Q: What does HSE06 give for a Si dangling bond (backed by three O) with added O near the interface of SiO2 on Si0.75Ge0.25(001) strained to Si (z = 3.6 Å into amorphous SiO2, with z = 0 at interface 2) (remark: one site in one model; the site was built around H, so may be tight; a lower structure may be missing; the passivant also bonds to other atoms; not checked against measurements)?
A: The O binding energy at fixed charge state q = -1 (free-atom reference, positive = bound) is 7.09 eV, the oxygen binding energy referenced to the free atom (Fermi energy at the Si0.75Ge0.25 valence-band maximum, positive if favourable) is 5.49 eV, the O removal energy referenced to the free atom at EF = (Ec + Ev)/2 of Si0.75Ge0.25 (positive if bound) is 5.95 eV and the binding energy relative to an isolated O atom with the Fermi level at the conduction band minimum of Si0.75Ge0.25 (positive = bound) is 6.41 eV.